Calculated properties

Within PET-MAD, by classical dynamics at 300 K, Mn5Si3-type Zr₅Si₃ in P6₃/mcm (temperature: 1600) is found to have a linear thermal expansion coefficient at 300 K from molecular dynamics with a universal interatomic potential of 7.5 10⁻⁶/K.
Within PET-MAD, by classical dynamics at 300 K, BaRh₄Sb₁₂ in Im3̄ (temperature: 1200) is found to have a linear thermal expansion coefficient at 300 K from molecular dynamics with a universal interatomic potential of 8.8 10⁻⁶/K.
Within PET-MAD, by classical dynamics at 300 K, Hf₂V₃Os in P6₃/mmc (temperature: 1600) is found to have a linear thermal expansion coefficient at 300 K from molecular dynamics with a universal interatomic potential of 7.6 10⁻⁶/K.